Formula  Symmetry  Case  Theory  Remark  Result
Ni(EtCp)2 adsorbed on Al-terminated NiAl(100)  -  -  rev-vdW-DF2  -  ΔZPE_ads -0.03 eV; q_Bader(ads) -1.42 e; ΔΦ_ads at an area of 1.49 nm² per adsorbate -0.32 eV; highest harmonic vibrational frequency of the adsorbate 3149 cm⁻¹
otherwise clean InN(10-10) surface  -  reaction NH2* → NH* + H* (decomposition of an adsorbed fragment; the group's H moves to a surface N atom that is three or more bonds from its site, and its N atom bonds to a surface In atom that is two bonds from its site) at two bonded surface atoms (In-NH2 and N-H), surface supercell of 1.61 nm²  transition-state theory on r²SCAN+rVV10  this method missed its lab check on barriers; the surface rearranged as it relaxed  decadic logarithm of the kinetic constant for passing over the barrier, k in s⁻¹, at 400 °C 3.2; decadic logarithm of the kinetic constant for passing over the barrier, k in s⁻¹, at 550 °C 5.0; decadic logarithm of the kinetic constant for passing over the barrier, k in s⁻¹, at 700 °C 6.2
a single W adatom on Cu(100) with Ir in a quarter of its top layer  -  -  RPBE  the same calculation in r2SCAN+rVV10 missed its lab check on metal adatoms; the adatom is metastable, as it's lower once it enters or rearranges the surface; the adatom is partly embedded, or the surface buckles under it; the added element's arrangement is assumed  ΔE_ads from the free atom (negative = exothermic) -4.874 eV
HfZrO4  Pc  Sr on Hf's site next to W on Hf's site, polar orthorhombic phase, Hf and Zr in alternate (001) planes, charge -2, spin 1, about C1 symmetry  PBEsol on HSE06 geometries  -  summed spin population Σρ(Hf) 0.03 electrons; summed spin population Σρ(O) 0.48 electrons; summed spin population Σρ(Sr) 0.00 electrons; summed spin population Σρ(W) 1.36 electrons; summed spin population Σρ(Zr) 0.12 electrons
SiCl₂CH₃(ads) → SiClCH₃(ads) + Cl(ads) on Si-terminated Mo₅Si₃(110)  -  -  r²SCAN+rVV10//rev-vdW-DF2  not checked against measurements  energy of reaction with all species adsorbed separately -0.79 eV
yttrium monosilicide  Cmcm  Si randomly substituted for Y, 12% of Y sites, equivalent to 6.2 per 100 total lattice sites  LDA on PBEsol geometries  many defects may have changed form on relaxing  Fermi-level DOS per atom 0.53 states/(eV atom)
the reaction Ta(N(CH3)2)5(g) + 3 N2H4(g) → TaN(s) + 10 HCN(g) + 16 H2(g)  -  -  RPBE//rev-vdW-DF2  this method missed its lab check, putting depositions too far uphill  ΔE_elec of reaction 13.37 eV; Gibbs free energy of reaction at 200 °C and 1 bar partial pressure of each gas -5.13 eV; Gibbs free energy of reaction at 300 °C and 1 bar partial pressure of each gas -8.14 eV; Gibbs free energy of reaction at 400 °C and 1 bar partial pressure of each gas -11.18 eV
gaseous Fe(C12H12) (C12H12 has SMILES c1c[cH-]c(CCc2ccc[cH-]2)c1)  -  from the crystal with space group Pbca, 8 formula units per primitive cell  rev-vdW-DF2  -  permanent dipole moment 0.62 D; average iron–carbon bond length 2.026 Å
amorphous Ga-Zn-O with Ga:Zn = 2:1  -  O atom (bonded to 2 Ga and 1 Zn; 3.95 Å from the defect) at interstitial H (charge -1; as a hydroxyl; nearest metals Zn at 2.3 Å, Ga at 2.4 Å, Zn at 2.9 Å, Ga at 2.9 Å and Ga at 3.1 Å)  LAK on r²SCAN geometries  such values missed their lab check; a learned potential made the glass; metals trap two of the electrons; includes a lasting rearrangement of the glass  C_Q (e²qQ/h) of ¹⁷O 5.42 MHz
aqueous [Ca(C2H4NO2)(OH)(H2O)5]  -  capped trigonal prismatic, singlet, ligand bound by 1 carboxyl O; ligand, in any protonation state: glycinate  B3LYP-D4/C-PCM with no outer waters  -  harmonic frequency of the highest-energy normal mode 3852 cm⁻¹
layer of atomic F on the Si-terminated C49-TiSi2(021) surface  -  axes a < c < b, 9.8 F atoms/nm²  rev-vdW-DF2  this method missed its lab check on pure metals; the real surface would probably be partly covered by its own adatoms  average binding energy per F with μ_F = E(HF, g) − ½ E(H2, g), negative if exothermic -1.35 eV
amorphous In-Zn-O with In:Zn = 1:2  -  Zn atom (bonded to 4 O; 2.53 Å from the defect) at interstitial H (charge -1; as a hydroxyl; nearest metals In at 2.4 Å, Zn at 2.5 Å, Zn at 2.5 Å, In at 2.6 Å and Zn at 3.4 Å)  HSE06 on r²SCAN geometries  such values missed their lab check; a learned potential made the glass; it may ionize in a larger cell; metals trap two of the electrons, and in HSE06 such forms are almost never as stable as charge +1  ⁶⁷Zn quadrupolar coupling constant C_Q 21.2 MHz